Calculated properties

r2SCAN+rVV10 predicts that bcc K(110) on tetragonal Nb<sub>3</sub>Si<sub>2</sub>(100) has a work of separation of 0.891 J/m², a shortest distance across of 3.27 Å and a contact potential of -1.02 eV.

r2SCAN+rVV10 predicts that cubic RbF(100) on orthorhombic Bi<sub>2</sub>SiO<sub>5</sub>(110), coincidence cell 2 has a work of separation of 0.471 J/m², a shortest distance across of 2.24 Å and an interface dipole of -0.658 eV.

r2SCAN+rVV10 gives tetragonal MnGa(001) on cubic KTaO<sub>3</sub>(100) (remark: this method failed a lab check: work of separation) a work of separation of 0.569 J/m².

r2SCAN+rVV10 gives trigonal SrSb<sub>2</sub>O<sub>6</sub>(11-20) on monoclinic ZnSiO<sub>3</sub>(100) a work of separation of 1.27 J/m², a shortest distance across of 1.90 Å and an interface dipole of 0.497 eV.

r2SCAN+rVV10 predicts that cubic ScS(100) on cubic SrO(100) (remark: this method failed a lab check: work of separation) has a work of separation of 1.24 J/m².

r2SCAN+rVV10 gives hexagonal LaZn<sub>5</sub>(0001) on tetragonal ZnF<sub>2</sub>(101) (remark: this method failed a lab check: work of separation) a work of separation of 1.26 J/m².

r2SCAN+rVV10 predicts that cubic RuAl(110) on monoclinic SrAl<sub>4</sub>O<sub>7</sub>(001) (remark: this method failed a lab check: work of separation) has a work of separation of 1.56 J/m².

r2SCAN+rVV10 gives Fd-3m Y2Ti2O7(110) on Fd-3m Ge(110) a work of separation of 0.805 J/m², a shortest distance across of 1.92 Å and an interface dipole of -1.26 eV.

r2SCAN+rVV10 predicts that Fm-3m MgO(100) on Pnnm In4Se3(010) has a work of separation of 0.245 J/m², a shortest distance across of 2.84 Å and an interface dipole of -0.743 eV.

r2SCAN+rVV10 gives cubic BaS(100) on monoclinic Y<sub>2</sub>SiO<sub>5</sub>(10-1) a work of separation of 1.21 J/m², a shortest distance across of 2.54 Å and an interface dipole of -1.16 eV.

r2SCAN+rVV10 predicts that orthorhombic KCuO<sub>2</sub>(010) on rhombohedral Sb<sub>2</sub>Te<sub>2</sub>Se(0001) has a work of separation of 0.169 J/m², a shortest distance across of 3.48 Å and an interface dipole of -1.31 eV.

r2SCAN+rVV10 predicts that bcc K(110) on hexagonal AlN(11-20) (remark: this method failed a lab check: work of separation) has a work of separation of 0.447 J/m².

r2SCAN+rVV10 predicts that Pm-3m SrTiO3(110) on I-42d CuAlS2(101) has a work of separation of 1.39 J/m², a shortest distance across of 1.77 Å and an interface dipole of -1.56 eV.

r2SCAN+rVV10 predicts that bilayer ZrTe3 (remark: this method failed a lab check: work of separation) has a work of separation of 0.376 J/m².

r2SCAN+rVV10 gives Pnma LaInO3(001) on Fm-3m PbS(110) a work of separation of 1.14 J/m², a shortest distance across of 2.43 Å and an interface dipole of -0.621 eV.

r2SCAN+rVV10 gives rhombohedral Bi<sub>2</sub>Te<sub>3</sub>(0001) on tetragonal Ag<sub>4</sub>SiO<sub>4</sub>(101) a work of separation of 0.726 J/m², a shortest distance across of 2.71 Å and an interface dipole of -0.481 eV.